First-principles data

Crystal; Method; Remark; Result
elementary step CH3CHCH* + * → CH3CCH* + H* on Rh(111); harmonic transition-state theory on r2SCAN+rVV10//rev-vdW-DF2; "the same calculation in rev-vdW-DF2 missed its lab check on barriers; the slab's lower magnetic state isn't used"; "log10 of the forward rate constant in s⁻¹ (200 °C) 11.3; log10 of the forward rate constant in s⁻¹ (300 °C) 11.6; log10 of the forward rate constant in s⁻¹ (400 °C) 11.8; log10 of the backward rate constant in s⁻¹ (300 °C, per site at unit coverages) 6.4"
elementary step MoN(CO)2* → Mo(CO)2* + N* over Mo/N-terminated β-Mo2N(001); harmonic transition-state theory on RPBE//rev-vdW-DF2; the barrier may be far too high, as the path may not begin at the reactant's lowest pose; "log10 of the forward rate constant in s⁻¹ (200 °C) 1.8; log10 of the forward rate constant in s⁻¹ (300 °C) 3.7; log10 of the forward rate constant in s⁻¹ (400 °C) 5.1"
the reaction ZnCl* + H* → Zn* + HCl* on Co(0001); harmonic transition-state theory on r2SCAN+rVV10//rev-vdW-DF2; "the same calculation in rev-vdW-DF2 missed its lab check on barriers; probably too high; only an estimate, as no saddle converged"; "log10 of the forward rate constant in s⁻¹ (200 °C, per site at unit coverages) -7.5; log10 of the forward rate constant in s⁻¹ (300 °C, per site at unit coverages) -3.5; log10 of the forward rate constant in s⁻¹ (400 °C, per site at unit coverages) -0.8; log10 of the backward rate constant in s⁻¹ (300 °C, per site at unit coverages) 10.9"
surface reaction between MoF5* and AlH2* giving MoF4* and AlH2F* on molybdenum (110); harmonic transition-state theory on r2SCAN+rVV10//rev-vdW-DF2; the same calculation in rev-vdW-DF2 missed its lab check on barriers; "log10 of the forward rate constant in s⁻¹ (200 °C, per site at unit coverages) 7.4; log10 of the forward rate constant in s⁻¹ (300 °C, per site at unit coverages) 8.1; log10 of the forward rate constant in s⁻¹ (400 °C, per site at unit coverages) 8.6; log10 of the backward rate constant in s⁻¹ (300 °C, per site at unit coverages) -3.8"